Calculated properties

[r²SCAN] amorphous InGaZnO₄ with a low mass density of 5.24 g cm⁻³, In atom (bonded to 6 O; 2.94 Å from the defect) at an O vacancy holding one H (charge -1; as H on metal; the missing O was bonded to 2 Ga and 1 Zn; nearest metals Zn at 1.5 Å, Ga at 1.7 Å, Ga at 2.1 Å, In at 3.3 Å and In at 3.8 Å) (remark: not checked against measurements; a learned potential made the glass; metals trap two of the electrons, and in HSE06 such forms are almost never as stable as charge +1; without the cell's charged background, about 0.2 eV higher per unit of positive charge; with the core hole its sign may differ): initial-state In 1s binding-energy shift (relative to its element's mean in the defect-free film) = -0.01 eV, initial-state In 1s binding-energy shift (relative to the same atom without the defect) = -0.18 eV
[r²SCAN] amorphous In-Ga-Zn oxide (In:Ga:Zn = 10:1:1), In atom (bonded to 6 O; to 5 O without the defect; 3.35 Å from the defect) at an O vacancy (charge +2; the missing O was bonded to 3 In; nearest metals In at 1.7 Å, In at 2.3 Å, In at 2.4 Å, In at 3.1 Å and In at 3.3 Å) (remark: not checked against measurements; a learned potential made the glass; includes a lasting rearrangement of the glass; without the cell's charged background, about 0.2 eV higher per unit of positive charge; with the core hole its sign may differ): initial-state In 1s binding-energy shift (relative to its element's mean in the defect-free film) = 0.10 eV, initial-state In 1s binding-energy shift (relative to the same atom without the defect) = -0.22 eV
[r²SCAN] amorphous In₂O₃, In atom (neighbours O at 2.11, 2.13, 2.16 and 2.22 Å; H at 1.83 Å; nearest metal In at 3.19 Å; 1.83 Å from the defect) at interstitial H (charge -1; as H on metal; nearest metals In at 1.8 Å, In at 2.2 Å, In at 2.8 Å, In at 3.4 Å and In at 3.5 Å) (remark: not checked against measurements; a learned potential made the glass; usually not the lowest form at this charge; without the cell's charged background, about 0.2 eV higher per unit of positive charge; with the core hole its sign may differ): initial-state In 1s binding-energy shift (relative to its element's mean in the defect-free film) = 0.10 eV, initial-state In 1s binding-energy shift (relative to the same atom without the defect) = -0.06 eV
[r²SCAN] indium zinc oxide (amorphous, 1 In per 1 Zn), In atom (bonded to 6 O; 3.29 Å from the defect) at an O vacancy holding one H (charge +1; as H on metal; the missing O was bonded to 1 In and 3 Zn; nearest metals Zn at 1.7 Å, In at 2.2 Å, Zn at 2.4 Å, Zn at 2.5 Å and In at 3.3 Å) (remark: not checked against measurements; a learned potential made the glass; without the cell's charged background, about 0.2 eV higher per unit of positive charge; with the core hole its sign may differ): initial-state In 1s binding-energy shift (relative to its element's mean in the defect-free film) = -0.08 eV, initial-state In 1s binding-energy shift (relative to the same atom without the defect) = -0.14 eV
[r²SCAN] indium zinc oxide (amorphous, 2 In per 1 Zn), In atom (bonded to 5 O; to 6 O without the defect; 2.64 Å from the defect) at an O vacancy (charge +2; the missing O was bonded to 3 In; nearest metals In at 2.2 Å, In at 2.4 Å, In at 2.6 Å, In at 3.2 Å and Zn at 3.3 Å) (remark: not checked against measurements; a learned potential made the glass; without the cell's charged background, about 0.2 eV higher per unit of positive charge; with the core hole its sign may differ): initial-state In 1s binding-energy shift (relative to its element's mean in the defect-free film) = 0.54 eV, initial-state In 1s binding-energy shift (relative to the same atom without the defect) = 0.43 eV
[r²SCAN] amorphous In-Ga-Zn-O (In:Ga:Zn = 3:1:2), In atom (bonded to 5 O; 3.53 Å from the defect) at an O vacancy holding one H (charge -1; as H on metal; the missing O was bonded to 2 In, 1 Ga and 1 Zn; nearest metals Ga at 1.9 Å, Zn at 1.9 Å, In at 2.1 Å, In at 2.3 Å and In at 3.7 Å) (remark: not checked against measurements; a learned potential made the glass; metals trap two of the electrons, and in HSE06 such forms are almost never as stable as charge +1; without the cell's charged background, about 0.2 eV higher per unit of positive charge; with the core hole its sign may differ): initial-state In 1s binding-energy shift (relative to its element's mean in the defect-free film) = 0.29 eV, initial-state In 1s binding-energy shift (relative to the same atom without the defect) = 0.05 eV
[r²SCAN] amorphous In-Zn oxide (In:Zn = 1:3), In atom (bonded to 6 O; 3.83 Å from the defect) at an O vacancy holding two H (charge +2; as one H on metal and a hydroxyl; the missing O was bonded to 2 In and 2 Zn; nearest metals Zn at 1.8 Å, Zn at 2.3 Å, In at 2.5 Å, In at 2.6 Å and Zn at 2.8 Å) (remark: not checked against measurements; a learned potential made the glass; without the cell's charged background, about 0.2 eV higher per unit of positive charge; with the core hole its sign may differ): initial-state In 1s binding-energy shift (relative to its element's mean in the defect-free film) = -0.28 eV, initial-state In 1s binding-energy shift (relative to the same atom without the defect) = -0.03 eV
[r²SCAN] amorphous In-Ga oxide (In:Ga = 1:1), In atom (bonded to 6 O; to 5 O without the defect; 3.12 Å from the defect) at interstitial H (charge -1; as H on metal; nearest metals Ga at 1.8 Å, In at 2.0 Å, In at 2.7 Å, In at 3.1 Å and In at 3.4 Å) (remark: not checked against measurements; a learned potential made the glass; usually not the lowest form at this charge; includes a lasting rearrangement of the glass; without the cell's charged background, about 0.2 eV higher per unit of positive charge; with the core hole its sign may differ): initial-state In 1s binding-energy shift (relative to its element's mean in the defect-free film) = 0.30 eV, initial-state In 1s binding-energy shift (relative to the same atom without the defect) = 0.06 eV
[r²SCAN] amorphous In-Ga-Zn oxide (In:Ga:Zn = 5:1:3), In atom (bonded to 4 O; to 5 O without the defect; 1.87 Å from the defect) at an O vacancy (charge 0; the missing O was bonded to 4 In; nearest metals In at 1.7 Å, In at 1.9 Å, In at 2.1 Å, In at 2.6 Å and Zn at 3.2 Å) (remark: not checked against measurements; a learned potential made the glass; it may ionize in a larger cell; with the core hole its sign may differ): initial-state In 1s binding-energy shift (relative to its element's mean in the defect-free film) = 0.36 eV, initial-state In 1s binding-energy shift (relative to the same atom without the defect) = 0.39 eV
[r²SCAN] amorphous In-Ga-Zn-O (In:Ga:Zn = 4:2:3), In atom (bonded to 5 O; to 6 O without the defect; 2.56 Å from the defect) at an O vacancy (charge 0; the missing O was bonded to 3 In and 1 Zn; nearest metals Zn at 1.8 Å, In at 2.1 Å, In at 2.6 Å, In at 2.7 Å and Ga at 3.1 Å) (remark: not checked against measurements; a learned potential made the glass; with the core hole its sign may differ): initial-state In 1s binding-energy shift (relative to its element's mean in the defect-free film) = 0.10 eV, initial-state In 1s binding-energy shift (relative to the same atom without the defect) = 0.30 eV